Simulation summary

Within PBEsol ΔSCF on r2SCAN+rVV10 geometries, an O atom (bonded to C and Zr; accepting an H bond from O; one of 4 alike) of intact adsorbed Zr(OEt)4 on α-cristobalite SiO2(101) with 4.9 single silanols per nm² (coverage 0.61 per nm²) (remark: its lab check passed, but had no case like this) is found to have an O 1s core-level binding energy (CLBE, from the surface's pre-adsorption vacuum level, aligned to one measured peak) of 536.62 eV and an O 1s chemical shift referenced to the substrate's own O 1s line of -1.33 eV. Within DFT (LDA), Ce-substituted perovskite BaZrO3 (1 Ce on Zr sites per 8 formula units) (unstressed R-3 cell, pseudocubic setting a ≤ b ≤ c, monodomain, constant strain, 0 K) (remark: the same calculation in r2SCAN+rVV10 missed its lab check) is found to have a static relative permittivity ε_r (lowest principal value) of 42.4, an intermediate principal value of the static permittivity tensor of 42.4 and a static dielectric constant ε_s (largest principal component) of 65.6.